At the r2SCAN level, LaMnHfTiO6 in P2/c shows a ρ of 7.00 g cm⁻³, an E_hull (compound itself excluded from the hull) of 101 meV atom⁻¹ and a cohesive energy of 6.76 eV per atom.
According to HSEsol, AgAl7BiCu15Ga8Te32 in P1 has an average volume per atom of 27.2 Å3/atom.